Calculated properties

| crystal | symmetry | case | method | remark | theoretical bandgap energy [eV] | experiment |
|---|---|---|---|---|---|---|
| monoclinic Sn₂SSe₃ | Cm | atomically thin sheet, 2 layers | DFT (LDA) | - | 0.7 | - |
| (10-10)-oriented rhombohedral TiNb₂Mo₄Al surface | R-3m | 6.5 Å film | SCAN+rVV10 | - | 0.0 | - |
| (1 0 0)-oriented monoclinic V₈AlGe₂ surface | C2/m | 10.8 Å film | DFT-r2SCAN | - | 0.0 | - |
| hexagonal MgMn₅Se₆ | P-62m | - | DFT-PBEsol | - | 0.0 | - |
| trigonal Pt₂AgTe₃ | P-3m1 | - | OFR2 | - | 0.0 | - |
| BaLa2Pt | R-3m | (11-20) surface, 8.4 Å film | DFT-PBEsol | - | 0.0 | - |
| (1 1 0)-oriented tetragonal ScZrAl surface | I4mm | 11.1 Å film | DFT (LDA) | - | 0.0 | - |
| Ru | R-3m | (11-20) surface, 4.0 Å film | DFT-HSE06 | - | 0.0 | bulk Ru (phase not stated): band gap = 0 eV (a metal, no gap) |
| MgCdSSe | Pmn21 | (100) surface, 8.3 Å film | DFT-HSE06 | - | 3.2 | - |
| (11-20)-oriented trigonal Ti₃VC₂P₂ surface | P3m1 | 6.2 Å film | DFT-HSE06 | - | 0.0 | - |
| (0 1 0)-oriented monoclinic Cu₂HgSiSeTe₃ surface | Cm | 12.8 Å film | HSEsol | doubtful: the cells may differ in a second way, such as a distortion that only some of them made, so their differences needn't come from the stated change | 1.1 | - |
| (11-20)-oriented rhombohedral KHoS₂ surface | R-3m | 4.0 Å film | DFT-HSE06 | not the ground state | 3.9 | - |